{"compound": "(001) Cu4Ag3 surface", "space_group": "I4/mmm", "method": "the study of adsorption in HSE06 (starting from r²SCAN's structures)", "remark": "on one of two sides that nearly tie", "adsorption energy of COOH relative to that of HCOO at the HSE06 level [eV]": 0.905, "ΔE_ads(HCOO) at the HSE06 level [eV]": -0.66}